With r²SCAN, we obtain for Y4Co5Ru (C2) a theoretical density of 6.80 g cm⁻³, a ΔE vs. competing phases of 45 meV per atom, an atomization energy per atom of 4.79 eV atom⁻¹ and an electronic DOS g(EF) of 0.68 per eV per atom.

Calculations on tetragonal Cs₃NiCl₅ (No. 140) with r²SCAN+U+rVV10 yield a theoretical density of 3.52 g cm⁻³.

Calculations on orthorhombic Na₄CdO₃ (No. 44) with r²SCAN+rVV10 yield a theoretical density of 3.54 g cm⁻³, a ΔE vs. competing phases of 21 meV per atom and an atomization energy per atom of 3.17 eV atom⁻¹.

With r²SCAN, we obtain for Co2NiGa3 (P-3m1) a theoretical density of 9.03 g cm⁻³, a ΔE vs. competing phases of 22 meV per atom, an atomization energy per atom of 4.02 eV atom⁻¹ and an electronic DOS g(EF) of 0.31 per eV per atom.

Calculations on monoclinic Lu₂Zn₂O₅ (No. 7) with r²SCAN yield a theoretical density of 7.97 g cm⁻³, a ΔE vs. competing phases of 100 meV per atom and an atomization energy per atom of 5.64 eV atom⁻¹.

With r²SCAN, we obtain for Ta7Re3Au (I4mm) a theoretical density of 17.92 g cm⁻³, a ΔE vs. competing phases of 87 meV per atom, an atomization energy per atom of 7.71 eV atom⁻¹ and an electronic DOS g(EF) of 0.55 per eV per atom.

With r²SCAN+rVV10, we obtain for tetragonal MgTiTe (No. 139) a theoretical density of 4.84 g cm⁻³, a ΔE vs. competing phases of 339 meV per atom, an atomization energy per atom of 3.43 eV atom⁻¹ and an electronic DOS g(EF) of 0.54 per eV per atom.

Calculations on monoclinic SrRuO₄ (No. 14) with r²SCAN yield a theoretical density of 4.95 g cm⁻³ and an atomization energy per atom of 5.05 eV atom⁻¹.

With r²SCAN, we obtain for monoclinic ScRh₃O₆ (No. 7) a theoretical density of 7.17 g cm⁻³, a ΔE vs. competing phases of 39 meV per atom and an atomization energy per atom of 5.33 eV atom⁻¹.

Calculations on monoclinic PtTi₂O₆ (No. 15) with r²SCAN yield a theoretical density of 6.14 g cm⁻³, a ΔE vs. competing phases of 114 meV per atom and an atomization energy per atom of 5.88 eV atom⁻¹.

With r²SCAN+U+rVV10, we obtain for NiSc2SbO6 (I212121) a theoretical density of 5.07 g cm⁻³ and a ΔE vs. competing phases of 117 meV per atom.

Calculations on monoclinic Li₅MgNi₂ScIrO₁₀ (No. 5) with r²SCAN yield a theoretical density of 5.30 g cm⁻³, a ΔE vs. competing phases of 55 meV per atom and an atomization energy per atom of 4.91 eV atom⁻¹.

With r²SCAN+rVV10, we obtain for triclinic Hg₃As₄O₁₂I₂ (No. 2) a theoretical density of 6.51 g cm⁻³, a ΔE vs. competing phases of 12 meV per atom and an atomization energy per atom of 3.52 eV atom⁻¹.

Calculations on orthorhombic ZrTiCr₂As₂ (No. 26) with r²SCAN yield a theoretical density of 6.81 g cm⁻³, a ΔE vs. competing phases of 82 meV per atom, an atomization energy per atom of 4.56 eV atom⁻¹ and an electronic DOS g(EF) of 0.27 per eV per atom.

With r²SCAN+rVV10, we obtain for Fe3Co2Rh (P4/mmm) a theoretical density of 8.97 g cm⁻³, a ΔE vs. competing phases of 11 meV per atom, an atomization energy per atom of 5.30 eV atom⁻¹ and an electronic DOS g(EF) of 0.49 per eV per atom.

Calculations on monoclinic Y₂GeTe₄ (No. 13) with r²SCAN+rVV10 yield a theoretical density of 5.55 g cm⁻³, a ΔE vs. competing phases of 74 meV per atom and an atomization energy per atom of 4.40 eV atom⁻¹.

With r²SCAN, we obtain for orthorhombic MoNi₄P (No. 62) a theoretical density of 8.83 g cm⁻³, a ΔE vs. competing phases of 65 meV per atom, an atomization energy per atom of 4.85 eV atom⁻¹ and an electronic DOS g(EF) of 0.72 per eV per atom.

With r²SCAN, we obtain for tetragonal Ti₁₀Mn₇C₂ (No. 139) a theoretical density of 5.80 g cm⁻³, a ΔE vs. competing phases of 12 meV per atom, an atomization energy per atom of 4.77 eV atom⁻¹ and an electronic DOS g(EF) of 0.70 per eV per atom.

Calculations on hexagonal Sr₃O(O₂)₃ (No. 193) with r²SCAN yield a theoretical density of 4.07 g cm⁻³, a ΔE vs. competing phases of 129 meV per atom, an atomization energy per atom of 4.29 eV atom⁻¹ and an electronic DOS g(EF) of 0.30 per eV per atom.

With r²SCAN+U+rVV10, we obtain for monoclinic YVI₅ (No. 12) a theoretical density of 4.86 g cm⁻³ and a ΔE vs. competing phases of 22 meV per atom.

With r²SCAN+rVV10, we obtain for trigonal MgAl₂Se₄ (No. 164) a theoretical density of 3.90 g cm⁻³, a ΔE vs. competing phases of 21 meV per atom and an atomization energy per atom of 4.00 eV atom⁻¹.

Calculations on monoclinic V₂CoRuGeAs (No. 11) with r²SCAN yield a theoretical density of 8.26 g cm⁻³, a ΔE vs. competing phases of 97 meV per atom, an atomization energy per atom of 4.88 eV atom⁻¹ and an electronic DOS g(EF) of 0.54 per eV per atom.

Calculations on orthorhombic Cs₃PrN₂ (No. 72) with r²SCAN yield a theoretical density of 5.25 g cm⁻³, a ΔE vs. competing phases of 430 meV per atom and an electronic DOS g(EF) of 0.04 per eV per atom.

With r²SCAN+rVV10, we obtain for monoclinic YSbSe₄ (No. 9) a theoretical density of 5.40 g cm⁻³, a ΔE vs. competing phases of 13 meV per atom and an atomization energy per atom of 4.03 eV atom⁻¹.